Simulation summary

Crystal & System & Functional & Remark & Result \\
\hline
aqueous hydrolytic cleavage of the Si-O bond of Si(OSiH$_{3}$)$_{3}$-OH (SiO$_{2}$ cluster model) with acetic acid assistance & 3 extra explicit H2O, [etchant] = 1 M, associative pathway & ωB97M-V/SMD//B3LYP-D4 & this method missed its lab check & Gibbs energy of activation at 25 °C taken as the largest increase from the reactants or any preceding minimum 73.0 kJ/mol; common logarithm of the transition-state theory (TST) rate per bond per second in 1 molar etchant at 25 °C 0.0; log10 of the dilute-limit bimolecular TST rate constant per bond in M⁻¹ s⁻¹ at 25 °C 0.0 \\
manganese at the Σ5 (001) twist grain boundary in body-centered cubic molybdenum & most compressed Mo substitutional site, solute coverage 1/0.99 nm⁻² & r2SCAN & this method missed its lab check & segregation energy relative to a substitutional site in bulk Mo (negative = favorable segregation) -0.23 eV \\
an N vacancy with added F near the interface of h-BN on monolayer WSe2 & 1.9 Å into the h-BN from interface 1 & HSE06+D3(BJ) & one site in one model; one charge is only metastable; includes a wider rearrangement of the stack; its depth differs with its charge; this method missed its lab check & E(+1/0) − E$_{v}$, 1L-WSe$_{2}$ -0.44 eV \\
an extra Co atom in amorphous La2Hf2O7 & charge 0, mean over cells' lowest sites & r2SCAN & not checked against measurements; a learned potential made the glass; the glass settled further in some cells & solution energy relative to bulk Co 2.26 eV; E$_{sol}$ (ref. free Co atom) -2.36 eV \\
a-InZnO (In:Zn = 5:1) & O atom (bonded to 4 In at 2.10 to 2.24 Å), pristine, quenched model 7 & LAK on r2SCAN geometries & such values missed their lab check; a learned potential made the glass & C_Q (e²qQ/h) of ¹⁷O -1.97 MHz \\
fourth TS on the aqueous pathway for HF$_{2}$⁻-induced In–O bond cleavage in the InCl$_{2}$(H$_{2}$O)–OIn(OH)$_{2}$(H$_{2}$O) cluster representing In$_{2}$O$_{3}$ & 3 further explicit waters, etchant at 1 mol/L, a path on which the metal first binds the new group; at this point: In-O breaks and H transfer & B3LYP-D4/C-PCM & - & In–O_LG distance (LG: leaving group) 2.500 angstrom; imaginary frequency (absolute value) 587 cm⁻¹ \\
NbN(100), initially unterminated, after 7.7 N/nm² were exchanged for 3 F each & in-plane supercell area: 0.78 nm2 & r2SCAN+rVV10 & a rebuilt layer, which a real surface needn't reach; r2SCAN+rVV10's magnetism here may be an artefact; the slab may be too thin & number of broken back bonds per cell 10 \\
zincblende Si$_{0.5}$Ge$_{0.5}$ & defect pair of an interstitial hydrogen atom and an interstitial oxygen atom (H$_{i}$–O$_{i}$), ordered compound, not a random alloy, M$_{tot}$(q = +1) = 0 μB, M$_{tot}$(q = 0) = 1 μB, q = +1 in a local, not global, energy minimum & HISS & one charge is never the lowest (negative U); such values missed their lab check & E(q = +1, R$_{eq}$ of q = 0) − E(q = +1, R$_{eq}$ of q = +1) 0.88 eV; E(q = 0, R$_{eq}$ of q = +1) − E(q = 0, R$_{eq}$ of q = 0) 0.25 eV \\